Au₂GdSi₂ (I4/mmm) was studied in r²SCAN, where its magnetic moment equals 1.41 μB per atom. Within GW (G0W0 from r2SCAN), Bi₃ScAs₄O₁₆ (P2) is found to have a theoretical band gap of 4.67 eV. Within MN12-SX, Zn₃CdSe₃Te (Cm) is found to have a theoretical band gap of 1.24 eV. Sb₄Se₄I₃Cl (Cm) was studied in r2SCAN+D3(BJ), where its lowest optical phonon at the zone centre (negative if imaginary) equals 18.62 cm⁻¹. Cd₂Be₃STe₄ (Cm) was studied in r²SCAN, where its formation energy equals -0.52 eV per atom. MoAs (P4/nmm) (keeping the MoSi lattice) was studied in r²SCAN, where its mean distance to the nearest neighbour equals 2.482 Å and its mean distance from the As site to its 14 nearest neighbours equals 2.801 Å. Within MACE-MPA-0 (machine-learned potential), GaNaGeO₄ (I-4) is found to have a shear modulus (Hill average) of 24.78 GPa, a Young's modulus (Hill average) of 63.33 GPa, an elastic constant C11 of 88.78 GPa, an elastic constant C12 of 26.90 GPa, an elastic constant C13 of 37.85 GPa and an elastic constant C33 of 53.28 GPa. RhLi₂CsCl₆ (R-3) (at 6 GPa) was studied in HSE, where its theoretical smallest direct gap equals 3.859 eV.